Calculated properties

When FePt2Ni (I-4m2) is calculated with DFT-HSE06, the net magnetic moment μ is 1.3 μB/atom.